Formula  Symmetry  Case  Theory  Remark  Result
alpha-aluminum oxide  -  N_O-N_O associate, charge +1, C1 symmetry, local vibrational mode: the only one, mainly a stretch of N-N  PBEsol at r2SCAN's lattice  its lab check passed, but had no case like this  harmonic wavenumber 989 cm-1
Q³ α-cristobalite SiO2(101) surface (4.9 SiOH nm⁻²)  -  band of the antisymmetric deformation of CH3 bonded to Al (6 modes per cell) at the reacting site after the step O-SiMe3* + [AlMe2(OiPr)]2 → O-Al2Me3(OiPr)2* + SiMe4 (earlier: SiMe3(NMe2) binds at O-H and loses NMe2 as HNMe2), supercell cross-section 1.6 nm²  rev-vdW-DF2  such values missed their lab check in r2SCAN+rVV10; the product may have lower forms  harmonic wavenumber (intensity-weighted mean) 1410 cm-1
pristine Rh(111)  -  band of the rock of CH3 bonded to Al and Rh (the higher in wavenumber of 2 such; one mode per cell) at the reacting site before the step Cl* + AlMe2* → AlMe2Cl (earlier: AlMe2Cl monomer dissociates at its bond to Cl), supercell cross-section 1.0 nm²  r2SCAN+rVV10  such values missed their lab check in r2SCAN+rVV10  harmonic wavenumber 725 cm-1; harmonic wavenumber with D in place of H 546 cm-1
4H-SiC  P63mc  Mg on Si's site next to interstitial F, 4H polytype, charge +1, C1 but nearly Cs symmetry, local vibrational mode: the 3rd highest of 5, mostly of atoms other than the defect's F and Mg, in a phonon gap  HSE06 at r2SCAN's lattice  its lab check passed, but had no case like this; the ground state's spin is unsure  harmonic wavenumber 687 cm-1
NH-terminated TiN(111), with NH occupying all the next-layer N sites  -  band of the antisymmetric Ti-N stretch of N bonded to Mo and three Ti (mixed with the antisymmetric Ti-N stretch of NH bonded to three Ti; Mo-Cl stretch of Cl bonded to Mo; one mode per cell) at the reacting site after the step N-H* + MoO2Cl2 → N-MoO2Cl* + HCl, supercell cross-section 0.9 nm²  rev-vdW-DF2  such values missed their lab check in r2SCAN+rVV10; an idealized termination; the product may have lower forms; less sure, as it couples to atoms that were held  harmonic wavenumber 396 cm-1
bare Ni(111)  -  band of the antisymmetric Mo-O stretch of O bonded to Mo and Ni (one mode per cell) at the reacting site after the step MoO2Cl2 → MoO2Cl* + Cl*, 0.8 nm² cell  DFT (PBEsol)  such values missed their lab check in r2SCAN+rVV10; the product may have lower forms  harmonic wavenumber 795 cm-1
beta-silicon nitride  P63/m, No. 176  C_Si-C_Si associate, charge -4, C1 but nearly Cs symmetry, further mode above the host's phonon bands: the only one calculated, largest on an N with 2 Si as neighbours  DFT (r2SCAN)  the structure may be metastable in r2SCAN; the defect has a further local mode, which wasn't calculated  harmonic wavenumber 1268 cm-1
a-InGaZnO4 terminated by OH at an areal density of 6.9 nm⁻²  -  band of the wag of SiH2 bonded to N and O (mixed with the scissor of SiH2 bonded to N and O; one mode per cell) at the reacting site before the step O-SiH2(NEt2)* + H2O → O-SiH2(OH)* + HNEt2 (earlier: SiH2(NEt2)2 binds at O-H and loses NEt2 as HNEt2), supercell cross-section 1.2 nm²  r2SCAN+rVV10  such values missed their lab check in r2SCAN+rVV10; one small patch, and a learned potential made the glass  harmonic wavenumber 960 cm-1; harmonic wavenumber with D in place of H 708 cm-1
HfZrO4  Pc  Si on Hf's site next to W on Hf's site, polar orthorhombic phase, Hf and Zr in alternate (001) planes, charge +2, C1 symmetry, local vibrational mode: the highest of 3 found about its light atoms  PBEsol at r2SCAN's lattice  its lab check passed, but had no case like this  harmonic wavenumber (96-site cell, one k-point) 859 cm-1
a-HfO2 terminated by OH at an areal density of 6.7 nm⁻²  -  band of the O-H stretch of OH bonded to two Hf (2 modes per cell) at the reacting site after the step O-H* + O-HfCl3* → (O)2HfCl2* + HCl (earlier: HfCl4 binds at O-H and loses Cl as HCl), supercell cross-section 1.2 nm²  rev-vdW-DF2  such values missed their lab check in r2SCAN+rVV10; one small patch, and a learned potential made the glass; the product may have lower forms  harmonic wavenumber (intensity-weighted mean) 3653 cm-1
bare Ir(111)  -  band of the C-H stretch of CH3 bonded to N (the higher in wavenumber of 2 such; 2 modes per cell) at the reacting site before the step SiMe3* → SiMe2* + Me* (earlier: SiMe3(NMe2) dissociates at its bond to NMe2), 1.0 nm² cell  DFT (PBEsol)  such values missed their lab check in r2SCAN+rVV10  harmonic wavenumber (intensity-weighted mean) 2937 cm-1
pristine Ru(0001)  -  band of the umbrella of CH3 bonded to N (2 modes per cell) at the reacting site before the step SiMe3* → SiMe2* + Me* (earlier: SiMe3(NMe2) dissociates at its bond to NMe2), supercell cross-section 1.0 nm²  DFT (PBEsol)  such values missed their lab check in r2SCAN+rVV10  harmonic wavenumber (intensity-weighted mean) 1388 cm-1
bixbyite In2O3(111) hydroxylated to 3.4 bridging OH groups per nm²  -  band of the Hf-O stretch of OH bonded to Hf and In (mixed with the In-O stretch of OH bonded to Hf and In; one mode per cell) at the reacting site after the step O-H* + HfCl4 → O-HfCl3* + HCl, supercell cross-section 1.8 nm²  r2SCAN+rVV10  such values missed their lab check in r2SCAN+rVV10; the product may have lower forms  harmonic wavenumber 426 cm-1; harmonic wavenumber with D in place of H 402 cm-1
pristine Si(001)(2×1)  -  band of the bend of SnH bonded to three Si (2 modes per cell) at the reacting site after the step AsH3(g) → AsH2* + H* (at the two atoms of one dimer (bare Si and bare Sn)), supercell cross-section 2.4 nm²  r2SCAN+rVV10  the product may have lower forms  harmonic wavenumber (intensity-weighted mean) 459 cm-1; harmonic wavenumber with D in place of H 325 cm-1
zinc-blende AlAs  F-43m  O on As's site next to interstitial H, charge +2, Cs symmetry, local vibrational mode: the 3rd highest of 7, a bend or wag of H across its bond to O  PBEsol at r2SCAN's lattice  -  harmonic wavenumber (64-site cell, one k-point) 557 cm-1
pristine W(110)  -  band of the Mo-O stretch of O bonded to Mo and two W (mixed with the symmetric W-O stretch of O bonded to Mo and two W; one mode per cell) at the reacting site before the step MoO2Cl* → MoO2* + Cl* (earlier: MoO2Cl2 dissociates at its bond to Cl), supercell cross-section 1.1 nm²  DFT (PBEsol)  such values missed their lab check in r2SCAN+rVV10; other bonds also changed, which the equation doesn't show  harmonic wavenumber 538 cm-1